First-principles data

When a Zr dopant on a Mg site (Zr_Mg) (4-fold site) in Mg₂SiO₄ (magnesium orthosilicate) [No. 36] (on 1 of 12 sublattice sites) is calculated with r²SCAN, the net spin moment of the cell is 2 μB.

We ran GGA-PBEsol on the neutral Ga vacancy (V_Ga) (site 2 of 2) in In₃Ga₂AlP₆ [No. 6] (supercell of 24 atoms) (remark: doubtful: the moment doesn't fit the electron count, so bands are partly filled on this k-mesh) and found that its net spin moment of the cell is 0.806 μB and its largest spin moment on one atom is 0.124 μB.

We ran SCAN+rVV10 on As substituting for C in H3Sn2PCO3Cl2 [P-1] (1 in 4) and found that its net spin moment of the cell is 1.002 μB and its largest spin moment on one atom is 0.147 μB.

When the neutral N vacancy (V_N) (site 4 of 6) in GaAl₅N₆ [No. 156] (supercell of 48 atoms) is calculated with DFT-LDA (remark: doubtful), the net spin moment of the cell is 0.186 μB and the largest spin moment on one atom is 0.055 μB.

We ran GGA-PBEsol on the neutral F vacancy (V_F) in CsClF₂ [No. 12] (supercell of 32 atoms) and found that its net spin moment of the cell is 1 μB and its largest spin moment on one atom is 0.453 μB.

We ran r²SCAN on the neutral As vacancy (V_As) (site 3 of 3) in ordered AlP₀.₂₅As₀.₇₅ [No. 31] (supercell of 32 atoms) (remark: doubtful) and found that its net spin moment of the cell is 0.500 μB and its largest spin moment on one atom is 0.075 μB.

When P substituting for O in LiNbO3-type ZnTiO3 [R3c] (1 in 24) is calculated with r2SCAN+rVV10, the net spin moment of the cell is 1 μB and the largest spin moment on one atom is 0.379 μB.

When neutral antisite Ga on the As sublattice (Ga_As) (site 1 of 6) in In₆GaPAs₆ [No. 160] (supercell of 42 atoms) is calculated with mBEEF (remark: doubtful: the moment doesn't fit the electron count, so bands are partly filled on this k-mesh), the net spin moment of the cell is 0.643 μB and the largest spin moment on one atom is 0.085 μB.

When a neutral Sc vacancy in Sc2MnTeO8 [Cmmm] (24-atom cell) is calculated with AK13, the net spin moment of the cell is 3 μB and the largest spin moment on one atom is 2.647 μB.

We ran r²SCAN on a neutral In vacancy (site 2 of 5) in In8N3As5 [Pmm2] (32-atom cell) (remark: doubtful: the moment doesn't fit the electron count, so bands are partly filled on this k-mesh) and found that its net spin moment of the cell is 2.22 μB and its largest spin moment on one atom is 0.776 μB.

When Hf substituting for Ga in chalcopyrite CuGaTe2 [I-42d] (1 in 8) is calculated with TASK, the net spin moment of the cell is 0.995 μB and the largest spin moment on one atom is 0.629 μB.

We ran DFT-LDA on a neutral Zn vacancy (site 4 of 4) in Mg2Zn4S3Se3 [Cm] (24-atom cell) (remark: doubtful) and found that its net spin moment of the cell is 0.125 μB and its largest spin moment on one atom is 0.040 μB.

When the neutral Zn vacancy (V_Zn) in Y₂ZnMnO₆ [No. 12] (supercell of 40 atoms) is calculated with r2SCAN+rVV10, the net spin moment of the cell is 10 μB and the largest spin moment on one atom is 2.479 μB.

When an As dopant on a Ge site (As_Ge) in LiNbO3-type zinc metagermanate (on 1 of 8 sublattice sites) is calculated with AM05, the net spin moment of the cell is 0.904 μB and the largest spin moment on one atom is 0.205 μB.

When a neutral Ag vacancy (11-fold site) in Ag5InF8 [I-4] (28-atom cell) is calculated with DFT-LDA, the net spin moment of the cell is 1 μB and the largest spin moment on one atom is 0.394 μB.

We ran WC on the neutral Te vacancy (V_Te) (site 4 of 4) in ordered PbSe₀.₃₇₅Te₀.₆₂₅ [No. 115] (supercell of 32 atoms) and found that its net spin moment of the cell is 0.041 μB and its largest spin moment on one atom is 0.003 μB.

We ran r2SCAN+rVV10 on a Ge dopant on a Ga site (Ge_Ga) (site 2 of 4) in ordered GaSe₀.₅S₀.₅ [No. 187] (on 1 of 24 sublattice sites) (remark: doubtful) and found that its net spin moment of the cell is 0.250 μB and its largest spin moment on one atom is 0.051 μB.

We ran r2SCAN+rVV10 on a Zn dopant on an In site (Zn_In) in Cu₂InAlO₄ [No. 44] (on 1 of 4 sublattice sites) and found that its net spin moment of the cell is 1 μB and its largest spin moment on one atom is 0.155 μB.

We ran r²SCAN on a neutral At vacancy in a sheet of LaOAt (24-atom cell) and found that its net spin moment of the cell is 1 μB and its largest spin moment on one atom is 0.050 μB.

When the neutral Na vacancy (V_Na) (site 2 of 2) in Na₂ZnGeO₄ [No. 7] (supercell of 32 atoms) is calculated with r²SCAN, the net spin moment of the cell is 1 μB and the largest spin moment on one atom is 0.125 μB.

We ran r2SCAN+D3(BJ) on an I dopant on a S site (I_S) (site 3 of 3) in Hf₂PtS₆ [No. 164] (on 1 of 24 sublattice sites) (remark: doubtful) and found that its net spin moment of the cell is 0.152 μB and its largest spin moment on one atom is 0.024 μB.

When a Ge dopant on a Se site (Ge_Se) in Ag₃NO₃Se [No. 161] (on 1 of 4 sublattice sites) is calculated with rev-vdW-DF2, the net spin moment of the cell is 0.001 μB and the largest spin moment on one atom is 0.000 μB.

We ran HSE on a neutral O vacancy in BaScIrO6 [P312] (27-atom cell) (remark: doubtful) and found that its net spin moment of the cell is 4 μB and its largest spin moment on one atom is 1.687 μB.

When a Nb dopant on a Mg site (Nb_Mg) in Mg₂Si (magnesium silicide) [No. 225] (6.25% Nb-doped) is calculated with r2SCAN+rVV10 (remark: doubtful: the moment doesn't fit the electron count, so bands are partly filled on this k-mesh), the net spin moment of the cell is 2.781 μB and the largest spin moment on one atom is 1.616 μB.

When a Pd dopant on a Be site (Pd_Be) in B3 beryllium sulphide (on 1 of 27 sublattice sites) is calculated with r²SCAN, the net spin moment of the cell is 2 μB and the largest spin moment on one atom is 0.786 μB.

When Te substituting for Cl in CN5H4Cl [Cc] (1 in 4) is calculated with GGA-PBEsol, the net spin moment of the cell is 1 μB and the largest spin moment on one atom is 0.152 μB.

When a Cr dopant on a Pt site (Cr_Pt) (site 2 of 2) in HfSnPt₂Se₈ [No. 10] (on 1 of 4 sublattice sites) is calculated with rVV10 (remark: doubtful: the moment doesn't fit the electron count, so bands are partly filled on this k-mesh), the net spin moment of the cell is 2.668 μB and the largest spin moment on one atom is 2.802 μB.

We ran r²SCAN on a Ge dopant on a N site (Ge_N) in La₅NO₂S₄ [No. 2] (on 1 of 4 sublattice sites) and found that its net spin moment of the cell is 1 μB and its largest spin moment on one atom is 0.372 μB.

We ran AM05 on a neutral Zr vacancy in Zr2CoPt3Si4 [P-4m2] (40-atom cell) (remark: doubtful) and found that its net spin moment of the cell is 0.001 μB.

We ran GGA-PBEsol on P substituting for O (site 2 of 2) in Li2MnTeO6 [R3] (8.33% P) and found that its net spin moment of the cell is 5.064 μB and its largest spin moment on one atom is 2.446 μB.

We ran DFT-LDA on B substituting for Zn (4-fold site) in ordered inverse spinel Zn2TiO4 (1 in 8) (remark: doubtful) and found that its net spin moment of the cell is 0.000 μB and its largest spin moment on one atom is 0.000 μB.

We ran vdW-DF-C09 on an Y dopant on a Ba site (Y_Ba) in BaHOI [No. 62] (on 1 of 8 sublattice sites) and found that its net spin moment of the cell is 0.988 μB.